a Cu3Au-type Pt3Mn(111) slab (4.5 Å slab) was studied in DFT-PBE, where its mean distance to the closest neighbouring atom equals 2.729 Å, its height difference between the highest and lowest nuclei in the film equals 2.261 Å and its shortest nearest-neighbor distance equals 2.724 Å.